Calculated properties

crystal  system  functional  remark  result
H at a subsurface interstitial site of the Al/Rh-terminated RhAl(110) surface  weakest-bound of 8 H_ads per cell (10.6 nm⁻²) taken to its lowest-energy site with depth between 2.15 and 4.3 Å, the rest remaining H_ads  rev-vdW-DF2  -  H height above the topmost atoms of the clean surface -3.00 Å; shortest d(H–Rh) 1.65 Å; shortest d(H–Al) 1.99 Å; distance d_H–H to the nearest neighbouring H of the overlayer 4.24 Å; partial charge on H from Bader analysis -0.39 e
subsurface hydrogen occupying an interstitial position in Al-terminated Al₃Ti(110)  H: 1.4 at./nm², strongest-binding site 2.15–4.3 Å deep  rev-vdW-DF2  -  H height above the topmost atoms of the clean surface -3.81 Å; shortest d(H–Ti) 1.79 Å; shortest d(H–Al) 1.92 Å; partial charge on H from Bader analysis -1.08 e
the transition state for diffusion of H into the Ni/Si-terminated NiSi(111) surface  axes b < a < c, the most weakly bound atom of an adsorbed layer of 10.4 H atoms/nm² (8 per cell), with the others left on the surface, between its most stable site up to 2.15 Å deep and that 2.15 to 4.3 Å deep  rev-vdW-DF2  -  H height above the topmost atoms of the clean surface -2.83 Å; shortest d(H–Ni) 1.55 Å; shortest d(H–Si) 1.78 Å; distance d_H–H to the nearest neighbouring H of the overlayer 4.73 Å; partial charge on H from Bader analysis -0.34 e
subsurface hydrogen occupying an interstitial position in Rh(100)  H: 1.7 at./nm², strongest-binding site 2.15–4.3 Å deep  rev-vdW-DF2  -  H height above the topmost atoms of the clean surface -3.75 Å; shortest d(H–Rh) 1.93 Å; partial charge on H from Bader analysis -0.06 e
the transition state for diffusion of H into the stepped Mo(321) surface  the most weakly bound atom of an adsorbed layer of 10.8 H atoms/nm² (6 per cell), with the others left on the surface, between its most stable site on the surface and that up to 2.15 Å deep  rev-vdW-DF2  -  H height above the topmost atoms of the clean surface -0.77 Å; shortest d(H–Mo) 1.77 Å; distance d_H–H to the nearest neighbouring H of the overlayer 2.23 Å; partial charge on H from Bader analysis -0.48 e
H adsorbed on Ir(111)  1.7 H/nm², most stable site  rev-vdW-DF2  -  H height above the topmost atoms of the clean surface 1.69 Å; shortest d(H–Ir) 1.61 Å; partial charge on H from Bader analysis -0.02 e
H adsorbed on Cu(100)  1.7 H/nm², most stable site  rev-vdW-DF2  -  H height above the topmost atoms of the clean surface 0.64 Å; shortest d(H–Cu) 1.87 Å; partial charge on H from Bader analysis -0.25 e
subsurface interstitial H under the Ni-terminated δ-Ni2Si(100) surface  axes b < a < c, 1.9 H atoms/nm², most stable site up to 2.15 Å deep  rev-vdW-DF2  -  H height above the topmost atoms of the clean surface -1.23 Å; shortest d(H–Ni) 1.64 Å; shortest d(H–Si) 1.93 Å; partial charge on H from Bader analysis -0.23 e
H adatom on the mixed Co/Si-terminated CoSi₂(110) surface  1.2 H/nm², most stable site  rev-vdW-DF2  -  H height above the topmost atoms of the clean surface 0.98 Å; shortest d(H–Co) 1.64 Å; shortest d(H–Si) 1.68 Å; partial charge on H from Bader analysis -0.45 e
atomic H on the Si-terminated C54-TiSi2(111) surface  axes a < b < c, the most weakly bound atom of an adsorbed layer of 10.3 H atoms/nm² (7 per cell), with the others left on the surface, most stable site  rev-vdW-DF2  the clean surface is partly reconstructed; the layer reconstructs the surface, and other reconstructions may be lower  H height above the topmost atoms of the clean surface -0.36 Å; shortest d(H–Si) 1.85 Å; shortest d(H–Ti) 1.90 Å; d(H–nearest H) 1.95 Å; distance d_H–H to the nearest neighbouring H of the overlayer 1.95 Å; partial charge on H from Bader analysis -0.52 e
transition state of hydrogen in-diffusion at the (111) surface of aluminum  between the most stable absorbed states of H at depths ≤ 2.15 Å and 2.15–4.3 Å, at 2.0 atoms/nm²  rev-vdW-DF2  -  H height above the topmost atoms of the clean surface -2.56 Å; shortest d(H–Al) 1.80 Å; partial charge on H from Bader analysis -1.05 e
saddle point for H migration into the Al-terminated (110) surface of Al₃Ta  H overlayer of areal density 10.0 nm⁻² (7 atoms per cell), most weakly held atom between its optimal sites on the surface and no more than 2.15 Å beneath it, remainder left adsorbed  rev-vdW-DF2  -  H height above the topmost atoms of the clean surface -0.88 Å; shortest d(H–Al) 1.80 Å; shortest d(H–Ta) 1.80 Å; d(H–nearest H) 2.13 Å; distance d_H–H to the nearest neighbouring H of the overlayer 2.13 Å; partial charge on H from Bader analysis -0.82 e
H at a subsurface interstitial site of the Co/Si-terminated CoSi(100) surface  H: 1.3 at./nm², strongest-binding site 2.15–4.3 Å deep  rev-vdW-DF2  -  H height above the topmost atoms of the clean surface -3.46 Å; shortest d(H–Co) 1.65 Å; shortest d(H–Si) 2.09 Å; partial charge on H from Bader analysis -0.24 e
subsurface hydrogen occupying an interstitial position in Ru(10-10)  most stable subsurface site within 2.15 Å of the surface, 1.4 H per nm²  rev-vdW-DF2  -  H height above the topmost atoms of the clean surface -1.32 Å; shortest d(H–Ru) 1.81 Å; partial charge on H from Bader analysis -0.15 e
subsurface hydrogen occupying an interstitial position in Sc-terminated ScSi(010)  axes c < a < b, 1.7 H atoms/nm², most stable site 2.15 to 4.3 Å deep  rev-vdW-DF2  -  H height above the topmost atoms of the clean surface -3.82 Å; shortest d(H–Sc) 2.14 Å; shortest d(H–Si) 2.48 Å; partial charge on H from Bader analysis -0.58 e
saddle point for H migration into the Si-terminated (011) surface of IrSi  axes b < a < c, 1.3 H atoms/nm², between its most stable site on the surface and that up to 2.15 Å deep  rev-vdW-DF2  -  H height above the topmost atoms of the clean surface -0.59 Å; shortest d(H–Ir) 1.74 Å; shortest d(H–Si) 1.78 Å; partial charge on H from Bader analysis -0.30 e
atomic H on the Al-terminated θ-CuAl2(001) surface  the most weakly bound atom of an adsorbed layer of 9.6 H atoms/nm² (7 per cell), with the others left on the surface, most stable site  rev-vdW-DF2  -  H height above the topmost atoms of the clean surface 1.86 Å; shortest d(H–Al) 1.61 Å; distance d_H–H to the nearest neighbouring H of the overlayer 2.55 Å; partial charge on H from Bader analysis -0.65 e
subsurface hydrogen occupying an interstitial position in Al-terminated RuAl(100)  weakest-bound of 7 H_ads per cell (9.8 nm⁻²) taken to its lowest-energy site with depth between 2.15 and 4.3 Å, the rest remaining H_ads  rev-vdW-DF2  -  H height above the topmost atoms of the clean surface -4.25 Å; shortest d(H–Ru) 1.68 Å; shortest d(H–Al) 1.85 Å; distance d_H–H to the nearest neighbouring H of the overlayer 4.99 Å; partial charge on H from Bader analysis -0.50 e